Calculated properties

According to r2SCAN+rVV10, the reaction Si-C + CH3OH → Si-OCH3 + H-C of one molecule with one Si-C bond in bridged organosilica glass (SiCOH) with 25% CH$_{2}$ and 75% O bridges (simulated as Si$_{32}$C$_{16}$O$_{48}$H$_{32}$) (avg. over 3 typical bond sites) (remark: barely checked against measurements; the glass is a bond-switching model; probably about 0.2 eV too low, to judge by coupled cluster on molecules) has an E(TS) − E(free molecule) − E(empty glass) of 1.79 eV and a transition-state energy above the molecule's lowest state beside the bond of 2.27 eV.